DFT results

crystal	functional	remark	log10 of the rate constant for desorption in s⁻¹ at 200 °C	log10 of the rate constant for desorption in s⁻¹ at 300 °C	log10 of the rate constant for desorption in s⁻¹ at 400 °C
NO on the Si-terminated IrSi(011) surface (axes b < a < c)	detailed balance with unit sticking on RPBE//rev-vdW-DF2	the same calculation in rev-vdW-DF2 missed its lab check on binding energies	7.6	9.2	10.4
PH₃ on Co/Si-terminated CoSi(100)	detailed balance with unit sticking on r2SCAN+rVV10//rev-vdW-DF2	the same calculation in rev-vdW-DF2 missed its lab check on binding energies; the slab's lower magnetic state isn't used	-2.7	0.5	2.7
cyclopentadiene adsorbed on Ir(211)	detailed balance with unit sticking on RPBE//rev-vdW-DF2	the same calculation in rev-vdW-DF2 missed its lab check on binding energies	-3.4	0.4	3.0
Al(N(CH₃)₂)2F/γ-TiAl(110) (Al-terminated)	detailed balance with unit sticking on rev-vdW-DF2	this method missed its lab check on binding energies	-10.4	-5.1	-1.5
CH₃CHCH₂ on Ru(101̄1)	detailed balance with unit sticking on optB88-vdW//rev-vdW-DF2	the same calculation in rev-vdW-DF2 missed its lab check on binding energies	1.3	4.1	6.1
O₂ on Hf/N-terminated HfN(100)	detailed balance with unit sticking on rev-vdW-DF2	this method missed its lab check on binding energies; the program warned about an electronic state	-27.1	-19.5	-14.1
cyclo[CH(CH2CH3)CH2CH2CH2CH2CH2] adsorbed on Mo(321)	detailed balance with unit sticking on rev-vdW-DF2	this method missed its lab check on binding energies	7.3	9.0	10.2
CpH adsorbed on N/Ti-terminated TiN(100)	detailed balance with unit sticking on rev-vdW-DF2	this method missed its lab check on binding energies	9.7	10.8	11.5
CH₃ adsorbed on the Si-terminated (112) surface of tetragonal MoSi₂	detailed balance with unit sticking on optB88-vdW//rev-vdW-DF2	the same calculation in rev-vdW-DF2 missed its lab check on binding energies	-12.5	-7.5	-4.1
Al(CH₃)ClF on Al/Rh-terminated RhAl(110)	detailed balance with unit sticking on optB88-vdW//rev-vdW-DF2	the same calculation in rev-vdW-DF2 missed its lab check on binding energies; some starts fell apart, so it may be short-lived	-2.1	1.3	3.7
PH₃ on Al/Ir-terminated IrAl(110)	detailed balance with unit sticking on RPBE//rev-vdW-DF2	the same calculation in rev-vdW-DF2 missed its lab check on binding energies	3.1	5.2	6.7
adsorbed N₂H₄ on β-phase Mo₂N(001) with a mixed Mo–N termination	detailed balance with unit sticking on optB88-vdW//rev-vdW-DF2	the same calculation in rev-vdW-DF2 missed its lab check on binding energies	-0.9	2.2	4.4